Calculated properties

| Crystal | Case | Theory | Remark | Result |
|---|---|---|---|---|
| Sb-doped ZnO (P63mc, 2.78% of Zn sites substituted, 1.2×10²¹ cm⁻³) | without spin-orbit coupling, r2SCAN cell size and shape kept as before doping, periodically spaced neutral dopants, local point group 3m | DFT (r2SCAN) | not checked against measurements; another form is close in energy, and other methods may prefer it | host-core-aligned shift of the valence band maximum (VBM) with doping 0.041 eV; unfolded spectral weight of the valence band maximum 80 %; Sb contribution to the valence band maximum 0.0 %; change in CBM energy due to doping, with the host atom cores as reference 0.460 eV; spectral weight P_Km(k) of the conduction band edge state 64 %; CBM weight on Sb 12 % |
| reaction SiOCH(CH2N(CH3)2)(CH3)* → dmap* + Si* on Si-terminated NiSi2(111) | dmap: 1-dimethylamino-2-propoxide | r2SCAN+rVV10//rev-vdW-DF2 | the same calculation in rev-vdW-DF2 missed its lab check; no saddle was found on the path | energy of the highest point on the proposed path relative to the adsorbed reactant 0.12 eV |
| amorphous InGaZnO4 | O atom (bonded to 2 In, 1 Ga and 1 Zn; 2.80 Å from the defect) at an O vacancy holding one H (charge +1; as H on metal; the missing O was bonded to 1 In, 2 Ga and 1 Zn; nearest metals Ga at 1.8 Å, Zn at 2.1 Å, In at 2.3 Å, Ga at 2.3 Å and Ga at 3.4 Å) | LAK on r2SCAN geometries | such values missed their lab check; a learned potential made the glass | nuclear quadrupole coupling constant C_Q of ¹⁷O -2.11 MHz |
| the reaction BHCl* → BCl* + H* on Rh(111) | - | rev-vdW-DF2 | the saddle is mainly another motion than the bond's breaking | breaking B-H bond distance at the TS 1.22 angstrom; imaginary frequency of the transition state (magnitude, rigid slab) 119 cm^-1; Bader charge on the adsorbate in the transition state (net) -0.02 e; ΔZPE‡ (forward) -0.03 eV |
| Si(100)-(2×1), with one OH and one H on each dimer, and every OH on the same side of the row | Cl atom (in Cl2HSi; bonded to Si; one of 2 alike) of reacted SiHCl3 (split into Cl2H2OSi (with OH from the slab, with no bond to the surface) and Cl (on Si)), coverage 0.85 per nm² | r2SCAN+rVV10 | other products may be lower | d(Cl–Si) 2.04 angstrom; height along the surface normal, measured from the adsorbate-free slab's topmost heavy atom 2.5 angstrom |
| amorphous In-Ga-Zn oxide (In:Ga:Zn = 5:1:6) | O atom (bonded to 2 In and 2 Zn at 2.01 to 2.29 Å), defect-free, quenched sample 3 | DFT (r2SCAN) | such values missed their lab check; a learned potential made the glass | nuclear quadrupole coupling constant C_Q of ¹⁷O -3.23 MHz; electric field gradient asymmetry parameter 0.67 |
| polar Pca2₁ phase of HfO₂ with 3.12 cat.% Ca and 6.25 cat.% Nb | zero stress, one Hf₂₉Nb₂CaO₆₄ special quasirandom structure (SQS) | DFT (LDA) | - | mean strain-clamped static permittivity, electronic plus ionic 22.0; clamped static relative permittivity along a (long axis) 19.9; static relative permittivity ε_r along the b axis at constant strain 24.6; static k value along the polar c axis at fixed strain 21.6 |
| cleavage of fluorine from surface-bound PF₃, with PF₂ and F both staying adsorbed, on RuAl(100) terminated by aluminum | - | r2SCAN+rVV10//rev-vdW-DF2 | the same calculation in rev-vdW-DF2 missed its lab check; the saddle has no imaginary mode on a rigid slab | E_TS relative to the gas-phase reactant -1.62 eV |